compound  system  functional  remark  result
α-cristobalite SiO2(101) with 4.9 F per nm²  etch step (*O)3SiF + CHF3(g) → (*O)2SiF2 + *OCHF2 (CHF3 breaking the Si-O back bond), 1.63 nm² cell  transition-state theory on RPBE//r2SCAN+rVV10  r2SCAN+rVV10 missed its lab check on barriers  common logarithm of the rate in s⁻¹ per empty site for crossing the barrier from the gas at 1 Torr and 25 °C -50.9; common logarithm of the rate in s⁻¹ per empty site for crossing the barrier from the gas at 1 Torr and 250 °C -28.2; common logarithm of the rate in s⁻¹ per empty site for crossing the barrier from the gas at 1 Torr and 600 °C -15.8
Cl-covered Si(001)-2×1, strained by +3.0% in its plane  reaction H(g) + Cl* → HCl(g) (abstraction by a radical) at a surface Si atom, 2.51 nm² cell  transition-state theory on rev-vdW-DF2//r2SCAN+rVV10  r2SCAN+rVV10 missed its lab check on barriers  lg(r/s⁻¹) per free surface site, gas → TS, 1 Torr, 400 °C 5.4; lg(r/s⁻¹) per free surface site, gas → TS, 1 Torr, 600 °C 5.6
bare rutile TiO2(110)  etch step CF3I(g) → CF3 (on 1 O and 1 Ti) + I (on 1 Ti) (CF3I breaking its C-I bond), 1.15 nm² cell  transition-state theory on rev-vdW-DF2//r2SCAN+rVV10  not checked against measurements; sensitive to the slab's thickness  log10 of the pseudo-first-order rate constant in s⁻¹ per free site, from the gas at 1 Torr and 25 °C -23.5; log10 of the pseudo-first-order rate constant in s⁻¹ per free site, from the gas at 1 Torr and 250 °C -12.7; log10 of the pseudo-first-order rate constant in s⁻¹ per free site, from the gas at 1 Torr and 600 °C -6.9; log10(k/s⁻¹) from the adsorbed state at 25 °C -19.8; log10(k/s⁻¹) from the adsorbed state at 250 °C -5.9; log10(k/s⁻¹) from the adsorbed state at 600 °C 1.5
clean (001) surface of GaAs in the c(4×4)α reconstruction  reaction SiH4(g) → SiH3* + H* (dissociative adsorption; SiH3 goes to the As atom and H to the Ga atom) at the two atoms of one dimer (bare Ga and bare As), the dimer is the middle one of its block, 1.28 nm² cell  transition-state theory on rev-vdW-DF2//r2SCAN+rVV10  r2SCAN+rVV10 missed its lab check on barriers  lg(r/s⁻¹) per free surface site, gas → TS, 1 Torr, 400 °C -3.4; lg(r/s⁻¹) per free surface site, gas → TS, 1 Torr, 550 °C -2.2; lg(r/s⁻¹) per free surface site, gas → TS, 1 Torr, 700 °C -1.3; log10(k/s⁻¹) from the adsorbed state at 400 °C 4.1; log10(k/s⁻¹) from the adsorbed state at 550 °C 5.5
(100) facet of δ-ZnCl2  ligand transfer Cl* + Al(CH3)3 → CH3* + AlCl(CH3)2, which hands CH3 to a top Zn atom (originally bonded to 4 Cl), 1.82 nm² cell  transition-state theory on RPBE//r2SCAN+rVV10  r2SCAN+rVV10 missed its lab check on barriers; the products lie above the transition state  log10 of the pseudo-first-order rate constant in s⁻¹ per free site, from the gas at 1 Torr and 150 °C -14.2; log10 of the pseudo-first-order rate constant in s⁻¹ per free site, from the gas at 1 Torr and 250 °C -11.6; log10 of the pseudo-first-order rate constant in s⁻¹ per free site, from the gas at 1 Torr and 350 °C -9.9
otherwise hydrogen-covered (0001) face of 4H-SiC with bilayer steps  reaction C2H2(g) → C2H2* (addition to dangling bonds; one C atom bonds to each site) at an atom of a step's edge and a top atom bonded to it (bare C and bare Si), 2.62 nm² cell  transition-state theory on RPBE//r2SCAN+rVV10  r2SCAN+rVV10 missed its lab check on barriers  lg(r/s⁻¹) per free surface site, gas → TS, 1 Torr, 1100 °C 2.3; lg(r/s⁻¹) per free surface site, gas → TS, 1 Torr, 1350 °C 2.5; lg(r/s⁻¹) per free surface site, gas → TS, 1 Torr, 1600 °C 2.6
clean Ge(001)-(2×1)  reaction SiH3Cl(g) → SiH2Cl* + H* (dissociative adsorption) at the two atoms of one dimer (bare Ge and bare Ge), 2.56 nm² cell  transition-state theory on RPBE//r2SCAN+rVV10  r2SCAN+rVV10 missed its lab check on barriers  lg(r/s⁻¹) per free surface site, gas → TS, 1 Torr, 300 °C -4.1; lg(r/s⁻¹) per free surface site, gas → TS, 1 Torr, 400 °C -3.2; lg(r/s⁻¹) per free surface site, gas → TS, 1 Torr, 500 °C -2.5
fluorinated monoclinic HfO2(-111) surface at a F coverage of 18.3 nm⁻²  ligand transfer F* + Hhfac → hfac* + HF, which hands hfac to a top Hf atom (originally bonded to 5 F and 3 O), 1.31 nm² cell  transition-state theory on HSE06-D3(BJ)//r2SCAN+rVV10  r2SCAN+rVV10 missed its lab check on barriers; the barrier may be largely the molecule's release from another site; the starting site has a lower form; the surface is metastable, as it has a lower form  log10 of the pseudo-first-order rate constant in s⁻¹ per free site, from the gas at 1 Torr and 150 °C -7.1; log10 of the pseudo-first-order rate constant in s⁻¹ per free site, from the gas at 1 Torr and 250 °C -5.9; log10 of the pseudo-first-order rate constant in s⁻¹ per free site, from the gas at 1 Torr and 350 °C -5.1; log10(k/s⁻¹) from the adsorbed state at 150 °C -1.5; log10(k/s⁻¹) from the adsorbed state at 250 °C 1.2; log10(k/s⁻¹) from the adsorbed state at 350 °C 3.0
clean Ga-adatom GaN(000-1)-(2×2) surface  reaction C3H8(g) → CH(CH3)2* + H* (dissociative adsorption; CH(CH3)2 goes to the Ga adatom and H to the N rest atom) at an adatom and the nearest rest atom (bare Ga and bare N), 1.05 nm² cell  transition-state theory on r2SCAN+rVV10  this method missed its lab check on barriers  lg(r/s⁻¹) per free surface site, gas → TS, 1 Torr, 700 °C -1.3; lg(r/s⁻¹) per free surface site, gas → TS, 1 Torr, 900 °C -0.7; lg(r/s⁻¹) per free surface site, gas → TS, 1 Torr, 1100 °C -0.2; log10(k/s⁻¹) from the adsorbed state at 700 °C 7.1; log10(k/s⁻¹) from the adsorbed state at 900 °C 8.0; log10(k/s⁻¹) from the adsorbed state at 1100 °C 8.7
F-terminated Si0.5Ge0.5(100)-(2×1) with one F per dimer atom  etch step (*Ge)2(*GeF)SiF + HF(g) → (*Ge)(*GeF)SiF2 + *GeH (HF breaking the Si-Ge back bond), at the Si that starts bonded to F at 1.59, Ge at 2.38, Ge at 2.38 and Ge at 2.46 Å, whose 2.38 Å bond breaks, 1.22 nm² cell  transition-state theory on RPBE//r2SCAN+rVV10  r2SCAN+rVV10 missed its lab check on barriers; one random arrangement of the alloy  common logarithm of the rate in s⁻¹ per empty site for crossing the barrier from the gas at 1 Torr and 25 °C -20.0; common logarithm of the rate in s⁻¹ per empty site for crossing the barrier from the gas at 1 Torr and 250 °C -10.2; common logarithm of the rate in s⁻¹ per empty site for crossing the barrier from the gas at 1 Torr and 600 °C -4.9
hydroxylated rutile SnO2(110) with 4.7 terminal and 4.7 bridging OH groups per nm²  reaction O-H* + MoO2Cl2 → O-MoO2Cl* + HCl (first ligand exchange), 1.29 nm² cell  transition-state theory on ωB97M-V//r2SCAN+rVV10  r2SCAN+rVV10 missed its lab check on barriers; sensitive to the slab's thickness  lg(r/s⁻¹) per free surface site, gas → TS, 1 Torr, 200 °C 3.6; lg(r/s⁻¹) per free surface site, gas → TS, 1 Torr, 300 °C 3.1; lg(r/s⁻¹) per free surface site, gas → TS, 1 Torr, 400 °C 2.8; log10(k/s⁻¹) from the adsorbed state at 100 °C 3.8; log10(k/s⁻¹) from the adsorbed state at 200 °C 5.9; log10(k/s⁻¹) from the adsorbed state at 300 °C 7.2
fluorinated α-phase Al2O3(0001) with 15.3 F per square nanometre  ligand transfer F* + HBr → Br* + HF, which hands Br to a top Al atom (originally bonded to 3 O and 3 F), 1.37 nm² cell  transition-state theory on HSE06-D3(BJ)//r2SCAN+rVV10  r2SCAN+rVV10 missed its lab check on barriers; a lower path may exist  log10 of the pseudo-first-order rate constant in s⁻¹ per free site, from the gas at 1 Torr and 150 °C -36.1; log10 of the pseudo-first-order rate constant in s⁻¹ per free site, from the gas at 1 Torr and 250 °C -28.6; log10 of the pseudo-first-order rate constant in s⁻¹ per free site, from the gas at 1 Torr and 350 °C -23.5; log10(k/s⁻¹) from the adsorbed state at 150 °C -29.3; log10(k/s⁻¹) from the adsorbed state at 250 °C -21.5; log10(k/s⁻¹) from the adsorbed state at 350 °C -16.2
a-Si3N4 (NH2 areal density = 4.3 nm⁻², NH areal density = 4.3 nm⁻²)  etch step (*N)2(*NH)Si(NH2) + HF(g) → (*N)2(*NH)SiF + NH3(g) (HF replacing NH2), at the Si that starts bonded to N at 1.71, N at 1.71, N at 1.81 and N at 1.85 Å, whose 1.71 Å bond breaks, 1.16 nm² cell  transition-state theory on RPBE//r2SCAN+rVV10  r2SCAN+rVV10 missed its lab check on barriers; its edge-sharing tetrahedra may be unusually reactive; one patch of a glass that a learned potential made; one site of one small amorphous model; other bonds change too; the surface is metastable, as it has a lower form  common logarithm of the rate in s⁻¹ per empty site for crossing the barrier from the gas at 1 Torr and 25 °C -8.0; common logarithm of the rate in s⁻¹ per empty site for crossing the barrier from the gas at 1 Torr and 250 °C -3.7; common logarithm of the rate in s⁻¹ per empty site for crossing the barrier from the gas at 1 Torr and 600 °C -1.4
uncovered AlN (10-10) crystal face  etch step *NH + HBr(g) → Br (on 1 Al) + *NH-H (HBr splitting its H-Br bond; once the site has reacted with 1 HBr), 0.93 nm² cell  transition-state theory on rev-vdW-DF2//r2SCAN+rVV10  not checked against measurements  common logarithm of the rate in s⁻¹ per empty site for crossing the barrier from the gas at 1 Torr and 600 °C 4.5; log10(k/s⁻¹) for barrier crossing from the adsorbed state at 25 °C 7.0; log10(k/s⁻¹) for barrier crossing from the adsorbed state at 250 °C 9.3; log10(k/s⁻¹) for barrier crossing from the adsorbed state at 600 °C 10.5
clean Si(001)-2×1 with one As atom just underneath the site  reaction SiH2Cl2(g) → SiHCl2* + H* (dissociative adsorption) at the two atoms of one dimer (bare Si and bare Si), 2.36 nm² cell  transition-state theory on r2SCAN+rVV10  this method missed its lab check on barriers  lg(r/s⁻¹) per free surface site, gas → TS, 1 Torr, 400 °C 1.5; lg(r/s⁻¹) per free surface site, gas → TS, 1 Torr, 600 °C 1.5; lg(r/s⁻¹) per free surface site, gas → TS, 1 Torr, 800 °C 1.5; lg(r/s⁻¹) per free surface site, gas → TS, 1 Torr, 1000 °C 1.6; log10(k/s⁻¹) from the adsorbed state at 400 °C 10.3; log10(k/s⁻¹) from the adsorbed state at 600 °C 10.7
(0001) facet of LaF3  ligand transfer F* + Al(CH3)3 → CH3* + AlF(CH3)2, which hands CH3 to a top La atom (originally bonded to 9 F), 1.33 nm² cell  transition-state theory on RPBE//r2SCAN+rVV10  r2SCAN+rVV10 missed its lab check on barriers; a higher saddle may lie on the way; a lower path may exist; the products lie above the transition state  log10 of the pseudo-first-order rate constant in s⁻¹ per free site, from the gas at 1 Torr and 250 °C -14.2; log10 of the pseudo-first-order rate constant in s⁻¹ per free site, from the gas at 1 Torr and 350 °C -12.1; log10(k/s⁻¹) from the adsorbed state at 150 °C -5.7
H:InP(001)-2×2  reaction AsH3(g) + H* → AsH2* + H2(g) (exchange with a surface group; the molecule's H atom bonds to the surface group's H atom, and the rest of the molecule stays on the surface) at a surface P atom, one H on each dimer, 1.39 nm² cell  transition-state theory on ωB97M-V//r2SCAN+rVV10  not checked against measurements  lg(r/s⁻¹) per free surface site, gas → TS, 1 Torr, 400 °C -10.7; lg(r/s⁻¹) per free surface site, gas → TS, 1 Torr, 550 °C -8.3; lg(r/s⁻¹) per free surface site, gas → TS, 1 Torr, 700 °C -6.6; log10(k/s⁻¹) from the adsorbed state at 400 °C -4.1; log10(k/s⁻¹) from the adsorbed state at 550 °C -1.3; log10(k/s⁻¹) from the adsorbed state at 700 °C 0.7
bare (10-10) face of hexagonal wurtzite ZnO  ligand transfer O* + CF4 → O-CF3* + F*, which hands F to a top Zn atom (originally bonded to 3 O), 1.34 nm² cell  transition-state theory on rev-vdW-DF2//r2SCAN+rVV10  not checked against measurements  log10 of the pseudo-first-order rate constant in s⁻¹ per free site, from the gas at 1 Torr and 150 °C -19.9; log10 of the pseudo-first-order rate constant in s⁻¹ per free site, from the gas at 1 Torr and 250 °C -15.7; log10 of the pseudo-first-order rate constant in s⁻¹ per free site, from the gas at 1 Torr and 350 °C -12.7; log10(k/s⁻¹) from the adsorbed state at 150 °C -11.8; log10(k/s⁻¹) from the adsorbed state at 250 °C -7.3; log10(k/s⁻¹) from the adsorbed state at 350 °C -4.2
bare Ir(111)  etch step CF4(g) → CF3 (on 1 Ir) + F (on 1 Ir) (CF4 breaking its C-F bond), 1.02 nm² cell  transition-state theory on rev-vdW-DF2//r2SCAN+rVV10  not checked against measurements  log10 of the pseudo-first-order rate constant in s⁻¹ per free site, from the gas at 1 Torr and 25 °C -28.7; log10 of the pseudo-first-order rate constant in s⁻¹ per free site, from the gas at 1 Torr and 250 °C -14.5; log10 of the pseudo-first-order rate constant in s⁻¹ per free site, from the gas at 1 Torr and 600 °C -6.6; log10(k/s⁻¹) from the adsorbed state at 25 °C -20.8
hydroxylated β-Ga2O3(010) surface (5.8 terminal OH nm⁻², 5.8 bridging OH nm⁻²)  reaction O-GaMe2* + H2O → O-GaMe(OH)* + CH4 (co-reactant's ligand exchange; following O-H* + GaMe3 → O-GaMe2* + CH4; the grafted Ga is bonded to one O and one OH of the surface), 1.37 nm² cell  transition-state theory on RPBE//r2SCAN+rVV10  r2SCAN+rVV10 missed its lab check on barriers  lg(r/s⁻¹) per free surface site, gas → TS, 1 Torr, 100 °C -7.9; lg(r/s⁻¹) per free surface site, gas → TS, 1 Torr, 200 °C -5.9; lg(r/s⁻¹) per free surface site, gas → TS, 1 Torr, 300 °C -4.6; lg(r/s⁻¹) per free surface site, gas → TS, 1 Torr, 400 °C -3.6
clean m-WO3(001)  etch step HF(g) → F (on 1 W) + H (on 1 O) (HF splitting its H-F bond, starting over W and O), 1.08 nm² cell  transition-state theory on RPBE//r2SCAN+rVV10  not checked against measurements  log10 of the pseudo-first-order rate constant in s⁻¹ per free site, from the gas at 1 Torr and 25 °C -4.9; log10 of the pseudo-first-order rate constant in s⁻¹ per free site, from the gas at 1 Torr and 250 °C -1.9; log10 of the pseudo-first-order rate constant in s⁻¹ per free site, from the gas at 1 Torr and 600 °C -0.2